{"formula": "GaAl5P6", "sg": "Pmm2", "xc": "GGA-PBE", "volume [Å³ per atom]": 20.9}